{"compound": "coherently strained Si0.5Ge0.5 on (001) silicon", "system": "Ge atom (bonded to 3 Si at 2.40 to 2.49 Å; 2.1 Å from the defect's centre; 7.8 Å into the Si0.5Ge0.5 from the other interface) at a Si vacancy (charge -1; spin moment 1 μB; 7.7 Å into the Si0.5Ge0.5 from the interface) in a stack", "method": "PBEsol ΔSCF on HSE06 geometries", "remark": "atoms' shifts narrowly missed their lab check; one small model of the interface; the mean of any spin-split line", "Ge 2p CLS vs. the mean BE in the defect-free Si0.5Ge0.5 interior [eV]": -0.76}
{"compound": "α-alumina", "system": "(Ca_Al + Ge_Al) complex, charge 0, atom: Ge with 6 O at 1.89 to 1.92 Å, part of the defect", "method": "PBEsol ΔSCF on r2SCAN geometries", "remark": "such values missed their lab check", "Ge 2p binding energy minus that of germanium substituting for aluminum in charge state +1 [eV]": -0.62}
{"compound": "rutile germanium dioxide", "system": "Au_Ge, charge +1, atom: Ge with 6 O at 1.85 to 1.90 Å, 3.5 Å from the defect", "method": "PBEsol ΔSCF on r2SCAN geometries", "remark": "such values missed their lab check", "Ge 2p binding energy shift with respect to the pristine bulk [eV]": 0.29}